Compound	Symmetry	System	Theory	Remark	Result
GaAl3O6	P-1	(001) surface, ending in Al2O4 over GaAl	r²SCAN	-	outward displacement of the outermost Al atoms relative to the slab centre -0.11 angstrom
tetragonal germanium dioxide	-	antimony dopant on a germanium site neighboring a germanium vacancy (Sb$_{Ge}$–V$_{Ge}$)	HSE06	the host may rearrange around Sb_Ge–v_Ge(+3); a lower state of Sb_Ge–v_Ge(+3) may be missing; shallow levels aren't counted	highest stable charge state 3 e
monoclinic KCeSiS$_{4}$ (010) surface	P2$_{1}$/m	terminated by a half-occupied layer of S, with KCeSiS$_{2}$ beneath	r²SCAN+rVV10	-	outward displacement of the outermost S atoms relative to the slab centre -0.09 angstrom
cubic ordered ZnSe$_{0.25}$S$_{0.75}$	P-43m	hole self-trapping	r²SCAN	no self-trapped carrier was found	E$_{ST}$ 0.00 eV